compound & symmetry & case & theory & remark & substitution energy [eV] \\
\hline
Fe$_{2}$NbBa$_{3}$O$_{9}$ & #164 & $\mathrm{Mn_{Fe}}$ defect, 1 in 4 & hybrid DFT (HSE06) & doubtful: it includes the strain energy of another functional's geometry & -1.35 \\
H2CuSe2O6 & P21/c & Bi substituting for Cu, 1 in 4 & DFT (PBEsol) & not the ground state & -0.78 \\
MgPd7As2Te2 & I4/mmm & P substituting for As, 1 in 4 & TM & doubtful: it includes the strain energy of another functional's geometry & -0.22 \\
ordered Cd$_{0.5}$Zn$_{0.5}$O & #160 & $\mathrm{N_{O}}$ defect (next to 3 Cd and 1 Zn), 1 in 16 & DFT (r2SCAN) & - & 4.68 \\
tetragonal scheelite BiVO4 & I41/a & Nb substituting for Bi, 1 in 4 & r2SCAN+rVV10 & - & -2.38 \\
Sc4Os7Ge6 & Im-3m & Mg substituting for Sc, 1 in 8 & SOGGA & - & 2.12 \\
ScInGaN3 & Cc & Cd substituting for Sc, 1 in 6 & DFT (PBEsol) & - & 5.77 \\
BaPtAs2O8 & C2/m & Bi substituting for As, 1 in 6 & BLYP & doubtful: it includes the strain energy of another functional's geometry & 2.36 \\